At the r2SCAN level, intermetallic FeIrPdGa [F$\bar{4}$3m] (remark: doubtful) shows a net magnetization of 0.96 μB per atom.